With HSE06@PBE, we obtain for AlBNP [P-6m2, #187] (+3% shear strain between [1-100] and [11-20]) a calculated smallest direct gap of 1.640 eV.